We ran r2SCAN on the (110) face of Ni2Ru (space group Immm) and found that its E_vac − EF is 5.1 eV.

We ran r2SCAN on the (021) surface of K3Tl3Bi2 (space group Cmcm) and found that its E_vac − EF is 2.9 eV.

We ran r2SCAN on the (411) surface of Mn (space group Im-3m) and found that its E_vac − EF is 3.8 eV. In the lab, Mn (α, I-43m) shows a work function of 3.83 eV.

When the (215) face of Y4ZrRh5 (space group P4/mmm) is calculated with r2SCAN, the E_vac − EF is 3.1 eV.

When the (20-25) face of Sr2Pd3In (space group R-3m) is calculated with r2SCAN, the E_vac − EF is 2.9 eV.

We ran r2SCAN on the (103) surface of Y2Zr3Si4 (space group P41212) and found that its E_vac − EF is 3.5 eV.

We ran r2SCAN on the (0001) face of CrTi3Te6 (space group R-3) and found that its E_vac − EF is 4.1 eV.

We ran r2SCAN on the (01-12) face of Ag3In2 (space group P-3m1) and found that its E_vac − EF is 4.4 eV.